Calculated properties

| Formula | Space group | System | Method | Remark | Result |
|---|---|---|---|---|---|
| ScAl7N8 | Cm, no. 8 | O_N, ordered alloy, 2a site coordinated by 3 Al and 1 Sc at an average distance of 1.92 Å | r2SCAN meta-GGA | - | unpaired electrons (charge +1) 0.0; unpaired electrons (charge 0) 1 |
| In3AlAs4 | P-43m | interstitial Mo, an ordered alloy | r2SCAN+rVV10 | the spin is unsure; a lower state may be missing | unpaired electrons (charge +3) 3; unpaired electrons (charge +2) 2; local moment on the Mo atom (charge +3, in its PAW sphere) 2.40 μB; local moment on the Mo atom (charge +2, in its PAW sphere) 1.58 μB |
| tungstenite (tungsten disulfide) | P6_3/mmc, no. 194 | Y_W | r2SCAN+rVV10 | the spin is unsure | unpaired electrons (charge -2) 1; unpaired electrons (charge -3) 0.0; local moment on the Y atom (charge -2, in its PAW sphere) 0.08 μB |
| alpha-Ga2O3 | R-3c | Sb on Ga's site | r2SCAN meta-GGA | - | unpaired electrons (charge +2) 0.0; unpaired electrons (charge +1) 1; unpaired electrons (charge 0) 0.0 |
| zinc-blende GaSb | F-43m | interstitial N | r2SCAN+rVV10 | a lower state may be missing | unpaired electrons (charge 0) 1; unpaired electrons (charge -1) 0.0 |
| YAl3N4 | Cm, no. 8 | Hf_Al, alloy with ordered site occupancy, 2a crystallographic site with 4 adjacent nitrogen atoms, 1.95 Å away on average | r2SCAN meta-GGA | - | unpaired electrons (charge +1) 0.0; unpaired electrons (charge 0) 1 |
| zinc-blende GeSi | F-43m, no. 216 | W_Si | r2SCAN meta-GGA | the spin is unsure | unpaired electrons (charge 0) 2; local moment on the W atom (charge 0, in its PAW sphere) 1.66 μB |
| HfZrO4 | P21 | W on Hf's site, an ordered alloy | r2SCAN meta-GGA | the spin is unsure | unpaired electrons (charge +2) 0.0; unpaired electrons (charge +1) 1; unpaired electrons (charge 0) 2; unpaired electrons (charge -1) 3; unpaired electrons (charge -2) 2; unpaired electrons (charge -3) 1 |